Cr3 Si1 (Pm-3n), +2% biaxial strain parallel to (001) by r2SCAN (remark: doubtful) -> total energy per atom referenced to zero strain 15.47 meV per atom
CaH2 (Fm-3m), +0.5% biaxial strain in the (001) plane by mBEEF -> total energy per atom referenced to zero strain 0.352 meV per atom, average in-plane stress (tensile positive) 0.553 GPa
S1 Sb2 Te2 (P2/m), uniaxially strained by +1% along [010] by rev-vdW-DF2 -> total energy per atom referenced to zero strain 0.497 meV per atom, applied uniaxial stress (σ > 0 for tension) 0.544 GPa
scheelite LuVO4, strained +0.75% in shear between [001] and [100] by PET-OMat-S (machine-learned potential) -> total energy per atom referenced to zero strain 0.109 meV per atom, shear stress 0.408 GPa
P1 Ta1 (I41md), uniaxially strained by +0.8% along [110] by HSE06 -> total energy per atom referenced to zero strain 1.317 meV per atom, applied uniaxial stress (σ > 0 for tension) 3.317 GPa
Br6 Cs1 Pb2 Rb1 (P4/mmm), strained +1.2% in shear between [110] and [001] by MACE-MPA-0+D3(BJ) (machine-learned potential) -> total energy per atom referenced to zero strain 0.069 meV per atom, shear stress 0.045 GPa
Mo4 Nb2 W1 (Fmm2), uniaxially strained by +1.2% along [010] by PET-OMAD-S (machine-learned potential) -> total energy per atom referenced to zero strain 1.290 meV per atom, applied uniaxial stress (σ > 0 for tension) 2.234 GPa
Al2 Ru1 (I4/mmm), -0.75% biaxial strain parallel to (100) by SG4 -> total energy per atom referenced to zero strain 1.713 meV per atom, average in-plane stress (tensile positive) -2.577 GPa
Hf1 O3 Sr1 (Cmcm), uniaxially strained by +1% along [100] by PET-OMAD-S (machine-learned potential) -> total energy per atom referenced to zero strain 0.522 meV per atom, applied uniaxial stress (σ > 0 for tension) 0.798 GPa
A15 Nb3Sn (Pm-3n), -3% biaxial strain parallel to (110) by HSE12s -> total energy per atom referenced to zero strain 15.48 meV per atom, average in-plane stress (tensile positive) -7.992 GPa
ilmenite-type CuVO3 (R-3), uniaxially strained by +4.5% along [0001] by r2SCAN (remark: doubtful) -> total energy per atom referenced to zero strain 9.410 meV per atom
Bi3 Ni1 Pt1 (P21/m), +1.5% [001] uniaxial strain, lateral dimensions fixed by PET-OMAD-S (machine-learned potential) -> total energy per atom referenced to zero strain 1.547 meV per atom, applied uniaxial stress (σ > 0 for tension) 1.414 GPa
C1 Ga1 V2 (P63/mmc), +1.2% biaxial strain parallel to (10-10) by MACE-MPA-0 (machine-learned potential) -> total energy per atom referenced to zero strain 3.215 meV per atom, average in-plane stress (tensile positive) 3.524 GPa
TiNi5Cu2 (I4/mmm), +1.6% biaxial strain in the (001) plane, other dimensions held by r2SCAN+rVV10 -> total energy per atom referenced to zero strain 7.385 meV per atom, average in-plane stress (tensile positive) 6.460 GPa
Ga2 Mn2 Si1 (P-3m1), -3% biaxial strain parallel to (0001) by LDA -> total energy per atom referenced to zero strain 31.79 meV per atom, average in-plane stress (tensile positive) -12.68 GPa
Ba1 Ir1 La2 (R-3m), +1% biaxial strain parallel to (0001) by PET-OMat-S (machine-learned potential) -> total energy per atom referenced to zero strain 1.393 meV per atom, average in-plane stress (tensile positive) 0.538 GPa
In1 Sb1 (Pmna), uniaxially strained by -1.5% along [001] by PBEsol (remark: doubtful) -> total energy per atom referenced to zero strain 1.995 meV per atom
Ni1 Pt1 (Pmmn), uniaxially strained by -2% along [001] by EAM (force field) -> total energy per atom referenced to zero strain 1.859 meV per atom, applied uniaxial stress (σ > 0 for tension) -2.446 GPa
Ru3Pt (Imm2), +4.5% shear strain between [100] and [010] by SevenNet-l3i5 (machine-learned potential) -> total energy per atom referenced to zero strain 6.221 meV per atom, shear stress 3.057 GPa
C14H4S12 (P-1), -1.2% biaxial strain parallel to (010) by PET-OMat-S+D3(BJ) (machine-learned potential) -> total energy per atom referenced to zero strain 0.114 meV per atom, average in-plane stress (tensile positive) -0.331 GPa
ilmenite-type CaSnO3, strained +2.25% in shear between [1-100] and [11-20] by SevenNet-0 (machine-learned potential) -> total energy per atom referenced to zero strain 1.179 meV per atom, shear stress 1.211 GPa
LiNbO3-type ZnSnO3 (R3c), +0.75% biaxial strain in the (11-20) plane by rigid-ion Morse (force field) -> total energy per atom referenced to zero strain 1.296 meV per atom, average in-plane stress (tensile positive) 2.457 GPa
Mo2IrAg2Pt3 (Pmm2), -3% uniaxial strain along [001], other dimensions held by PET-OMat-S (machine-learned potential) -> total energy per atom referenced to zero strain 15.14 meV per atom, applied uniaxial stress (σ > 0 for tension) -10.62 GPa
Ru1 Si1 Ti1 (Pnma), uniaxially strained by -2% along [010] by r2SCAN -> total energy per atom referenced to zero strain 2.633 meV per atom, applied uniaxial stress (σ > 0 for tension) -2.683 GPa
Cs2 Cu1 K1 Rb2 Sb2 (R-3m), +1% biaxial strain parallel to (10-10) by MACE-MPA-0 (machine-learned potential) -> total energy per atom referenced to zero strain 0.595 meV per atom, average in-plane stress (tensile positive) 0.226 GPa
GeAsSe (Pnna), +1.5% uniaxial strain along [100] by rev-vdW-DF2 -> total energy per atom referenced to zero strain 0.746 meV per atom, applied uniaxial stress (σ > 0 for tension) 0.645 GPa
C2 I1 K1 N2 (C2/m), uniaxially strained by -1% along [010] by PBEsol -> total energy per atom referenced to zero strain 0.095 meV per atom, applied uniaxial stress (σ > 0 for tension) -0.076 GPa
As1 Hg1 Sb1 (P3m1), +2% biaxial strain parallel to (0001) by HSE06 (remark: doubtful) -> total energy per atom referenced to zero strain 3.045 meV per atom
Bi2 Se3 Sn3 Te3 (C2/m), +1% biaxial strain parallel to (010) by MACE-MPA-0 (machine-learned potential) -> total energy per atom referenced to zero strain 1.714 meV per atom, average in-plane stress (tensile positive) 0.836 GPa
NbSn2 (Fddd), +1.6% biaxial strain in the (001) plane, other dimensions held by PET-OMat-S (machine-learned potential) -> total energy per atom referenced to zero strain 7.905 meV per atom, average in-plane stress (tensile positive) 3.327 GPa
Bi1 O6 Sr3 (R-3), uniaxially strained by +1% along [0001] by r2SCAN -> total energy per atom referenced to zero strain 0.350 meV per atom, applied uniaxial stress (σ > 0 for tension) 0.905 GPa
Al1 N1 Zr3 (Cmcm), -0.8% biaxial strain parallel to (010) by SevenNet-0 (machine-learned potential) -> total energy per atom referenced to zero strain 1.051 meV per atom, average in-plane stress (tensile positive) -1.215 GPa